Simulation summary

1. ZnPbPSb (Pmm2), on the lattice of ZnSnPSb: DFT (PBEsol) electronic density of states near the Fermi level (within about 0.2 eV) 0.147 states/eV per atom
2. MoReSe4 (Cm, no. 8), -3.6% [100] uniaxial strain: SCAN electronic density of states near the Fermi level (within about 0.2 eV) 0.415 states/eV per atom
3. YNbCoAu (Amm2, no. 38), +1.5% [001] uniaxial strain: r2SCAN meta-GGA electronic density of states near the Fermi level (within about 0.2 eV) 0.462 states/eV per atom, average band velocity magnitude at E_F 3.849 10⁵ m/s, strain energy per atom 0.397 meV per atom, tension-positive uniaxial stress 0.574 GPa
4. NaTiS2 (R-3m, no. 166): DFT (PBE) electronic density of states near the Fermi level (within about 0.2 eV) 0.605 states/eV per atom, average band velocity magnitude at E_F 3.156 10⁵ m/s
5. Ta6RhPt (P4/mmm, no. 123), constrained to the W6RhPt lattice: DFT (PBE) electronic density of states near the Fermi level (within about 0.2 eV) 0.953 states/eV per atom
6. monoclinic BaBiO3 (C2/m, no. 12), +2% equibiaxial strain in (100): PBE+D3(BJ) electronic density of states near the Fermi level (within about 0.2 eV) 0.046 states/eV per atom, strain energy per atom 9.051 meV per atom, avg. in-plane stress (+ = tension) 4.097 GPa
7. Fe3Co2Pd5 (C2/m, no. 12): DFT (PBE) electronic density of states near the Fermi level (within about 0.2 eV) 0.893 states/eV per atom, DOS spin polarization near E_F -68.35 %, largest on-site spin moment 3.011 Bohr magnetons
8. Ti3C2 MXene (P63/mmc, no. 194): DFT (PBEsol) (remark: doubtful) electronic density of states near the Fermi level (within about 0.2 eV) 0.286 states/eV per atom
9. CuSn (P63/mmc), on the lattice of AuSn: MS2 electronic density of states near the Fermi level (within about 0.2 eV) 0.406 states/eV per atom, average band velocity magnitude at E_F 10.32 10⁵ m/s
10. TaRuIrCo (Pmmm, no. 47), +3.6% [010] uniaxial strain: TPSS electronic density of states near the Fermi level (within about 0.2 eV) 0.864 states/eV per atom, average band velocity magnitude at E_F 3.770 10⁵ m/s
11. CoCrS2Br2, two-dimensional crystal, ε_biax = -0.8% in plane: DFT (PBEsol) electronic density of states near the Fermi level (within about 0.2 eV) 0.216 states/eV per atom, DOS spin polarization near E_F 29.83 %, largest on-site spin moment 2.736 Bohr magnetons, strain energy per atom 1.295 meV per atom, average in-plane stress (tensile positive) -0.959 N/m
12. WSiC2 (P63mc, no. 186), +1.5% [11-20] uniaxial strain: optB88-vdW electronic density of states near the Fermi level (within about 0.2 eV) 0.348 states/eV per atom